Simulation summary

r2SCAN on HSE06 geometries run on hexagonal lanthanum oxide, (V_O–V_O) defect complex, charge -2, spin 1, on the O site with 6 La at a mean 2.73 Å and the O site with 4 La at a mean 2.39 Å, about Cs symmetry, nucleus: La with 6 O at 2.34 to 2.73 Å, 6.73 Å from the atom with the most spin, mean of 2 alike (remark: hardly checked against measurements for such a metal; the orbital term is left out, and may be large; the isotropic part lacks core polarization) finished: isotropic hyperfine constant a_iso of ¹³⁹La = 9.63 MHz, lanthanum-139 axial hyperfine parameter b (with A∥ = a + 2b) = 0.73 MHz